Calculated properties

compound  space group  system  functional  remark  result
bare amorphous HfO2  -  etch step SF6(g) → F (on 1 Hf) + SF5 (on 1 Hf and 1 O) (SF6 breaking its S-F bond), 1.19 nm² cell  RPBE//r2SCAN+rVV10  not checked against measurements; one patch of a glass that a learned potential made  adsorption energy before reaction (negative if bound) 0.36 eV; reaction energy (from the separated reactants to the product) -0.55 eV; energy of the same dissociation (from the separated reactants to its lowest product found, which may be bonded otherwise than in the equation) -1.21 eV
monoclinic ZrO2  P21/c  Nb on Zr's site next to interstitial H, charge +1, spin 1/2, about C1 symmetry, nucleus: Zr with 7 O at 2.05 to 2.26 Å, 3.54 Å from the atom with the most spin  DD-PBE0 on HSE06 geometries  -  net spin on the atom (in its Voronoi cell) 0.004 electrons
α-cristobalite SiO2(101) with 4.9 Q³ silanols/nm²  -  C atom (in C10H24N3O3W; bonded to N and 3 C; one of 2 alike) of the adsorbed product of the step O-W(NtBu)2(NMe2)* + O3 → O-W(NtBu)2(NMeCH2-OOOH)* (earlier: W(NtBu)2(NMe2)2 binds at O-H and loses NMe2 as HNMe2), coverage 0.61 per nm²  PBEsol ΔSCF on r2SCAN+rVV10 geometries  not checked against measurements; the product may have lower forms  core-level C 1s binding-energy shift (relative to C bonded to N and 3 C in gaseous W(NtBu)2(NMe2)2) 0.32 eV
(100) TiO2/ZrO2 SL (anatase)  -  3 and 1 cation planes in turn, stress-free, space group P21/m, the ideal anatase cell's axes, single domain at 0 K and fixed strain  DFT (LDA)  the same calculation in r2SCAN+rVV10 missed its lab check  permittivity between fields of ±1 MV/cm (normal to the layers) 71.3; polarization induced by 1 MV/cm (normal to the layers) 6.23 μC/cm²; energy density stored at 1 MV/cm (normal to the layers) 3.02 J/cm³
dissociation of adsorbed SiHCH3 to adsorbed CH3 and SiH on Sc/Si-terminated ScSi(010) (c < a < b setting)  -  -  rev-vdW-DF2  not checked against measurements  reaction energy (each species adsorbed separately) -0.33 eV
a-InGaZnO (In:Ga:Zn = 3:2:1)  -  Ga atom (neighbours O at 1.85, 1.87, 1.99 and 2.26 Å; H at 1.57 Å; nearest metal Ga at 3.12 Å; 1.57 Å from the defect) at an O vacancy holding one H (charge -1; as H on metal; the missing O was bonded to 1 In, 2 Ga and 1 Zn; nearest metals Ga at 1.8 Å, Ga at 2.2 Å, In at 2.5 Å, Ga at 3.0 Å and Zn at 3.2 Å)  HSE06 ΔSCF on r2SCAN geometries  not checked against measurements; a learned potential made the glass; it may ionize in a larger cell; metals trap two of the electrons, and in HSE06 such forms are almost never as stable as charge +1; includes a lasting rearrangement of the glass; without the cell's charged background, about 0.2 eV higher per unit of positive charge  core-level Ga 2p binding-energy shift (relative to its element's mean in the defect-free film) -0.09 eV
HfZrO4  Pc, No. 7  Rh_{Hf} defect, polar orthorhombic phase, Hf and Zr in alternate (001) planes, charge +1, spin 1, about C1 symmetry, nucleus: O with 1 Rh at 1.96 Å and 2 Zr at 2.06 to 2.21 Å, 1.96 Å from the atom with the most spin  r2SCAN on HSE06 geometries  -  quadrupole coupling eQVzz/h of ¹⁷O -7.10 MHz; net spin on the atom (in its Voronoi cell) 0.047 electrons
GaP  -  N_{P}–O_{P} pair, charge 0, spin 1/2, about Cs symmetry, nucleus: P with 4 Ga at 2.35 to 2.38 Å, 5.51 Å from the atom with the most spin  DD-PBE0 on HSE06 geometries  the isotropic part lacks core polarization  isotropic ³¹P hyperfine coupling a 42.2 MHz; axial ³¹P hyperfine coupling b (A∥ = a + 2b) 4.27 MHz
GaN  -  B_{Ga}–Li_{Ga} pair, charge -2, C1 symmetry, local vibrational mode: the 2nd highest of 8 found about its light atoms  DFT (r2SCAN)  further local modes may be missing; may lie within the host's longitudinal optical band  share of the mode's kinetic energy (on an N 1.55 Å from the defect's B) 0.26; share of the mode's kinetic energy (on the defect's B) 0.24; share of the mode's kinetic energy (on an N 1.69 Å from the defect's B) 0.10; share of the mode's kinetic energy (on an N 1.70 Å from the defect's B) 0.05; share of the mode's kinetic energy (on a nearby N) 0.05; share of the mode's kinetic energy (on an N 1.72 Å from the defect's B) 0.04
unmodified iridium (111)  -  ordered monolayer of the phosphonic acid C11H23O3P (R-PO(OH)2 → RPO3H* + ½ H2, R = undec-10-enyl), 4.49 molecules per nm², 2 per cell  r2SCAN+rVV10 on rev-vdW-DF2 geometries  not checked against measurements; a thicker slab probably binds a little more strongly  reaction energy per molecule (from the uncoated surface and the gas, negative if favourable) -2.36 eV
amorphous gallium zinc oxide with an atomic Ga:Zn ratio of 1:2  -  O atom (neighbours Ga at 1.80 Å (which has 4 O), Zn at 1.91 Å (4 O), Zn at 1.92 Å (4 O)), defect-free, quenched sample 5, 1 eV broadening, energy scale calibrated to ZnO's measured peak  r2SCAN with a full core hole  such values missed their lab check; a learned potential made the glass  onset of the O K-edge absorption (where the cross-section reaches 0.25 Mb) 532.13 eV; centroid of the O K-edge absorption (over 528 to 548 eV) 539.09 eV; peak energy of the O K-edge absorption (1st of 3 peaks) 533.9 eV; peak energy of the O K-edge absorption (2nd of 3 peaks) 537.9 eV; peak energy of the O K-edge absorption (3rd of 3 peaks) 542.1 eV
hafnon (HfSiO4)  -  Co_{i} defect, in the lowest form on its migration path  hybrid DFT (HSE06)  a rival form or path lies close; the supercell may bias an open shell's anisotropy; not checked against measurements  lowest principal value of the elastic dipole (positive if it expands the crystal) (charge 0) 5.3 eV; middle principal value of the elastic dipole (positive if it expands the crystal) (charge 0) 8.8 eV; highest principal value of the elastic dipole (positive if it expands the crystal) (charge 0) 15.8 eV
sapphire (Al2O3)  -  F_{O}–N_{O} pair, charge -1, spin 1/2, about C1 symmetry, nucleus: N with 4 Al at 1.83 to 1.90 Å, part of the defect, 3.24 Å from the atom with the most spin  r2SCAN on HSE06 geometries  this charge is never the stable one; in a test radical the isotropic part was over 25% off the all-electron value  isotropic ¹⁴N hyperfine coupling a 12.7 MHz; axial ¹⁴N hyperfine coupling b (A∥ = a + 2b) 0.80 MHz
layered hexagonal AlN co-doped with 25 cat% Be and 25 cat% Ge, held flat  -  stress-free, one quasi-random Al24Be12Ge12N48 cell  r2SCAN+rVV10  the same calculation in HSE06 missed its lab check  theoretical band gap (counting any defect levels) 1.48 eV
amorphous Al2O3 film on a β-Ga2O3(-201) substrate  -  O vacancy (charge 0; 3.1 Å into the β-Ga2O3 from the interface; nearest its centre are Ga at 1.5 Å, Ga at 2.0 Å and Ga at 2.1 Å) in a stack  PBEsol on HSE06 geometries  atoms' shifts narrowly missed their lab check; one small model of the interface; the glass has partly ordered  initial-state Ga 2p binding-energy shift caused by the defect (one atom 1.5 Å from the defect's centre) -0.09 eV; initial-state Ga 2p binding-energy shift caused by the defect (one atom 2.0 Å from the defect's centre) 0.46 eV; initial-state Ga 2p binding-energy shift caused by the defect (one atom 2.1 Å from the defect's centre) 0.47 eV; initial-state O 1s binding-energy shift caused by the defect (one atom 2.6 Å from the defect's centre) 0.41 eV; initial-state O 1s binding-energy shift caused by the defect (mean over 3 atoms 2.8 Å from the defect's centre) 0.21 eV; initial-state O 1s binding-energy shift caused by the defect (one atom 2.9 Å from the defect's centre, the lower in value of 2 sorts there) -0.22 eV
an antiparallel bilayer of MgCl2 on PtSe2 in AbC AcB stacking  -  sites lettered from the bottom, anions in capitals, strained to a common lattice  HSE06 on r2SCAN+rVV10 geometries  not checked against measurements  theoretical band gap 1.91 eV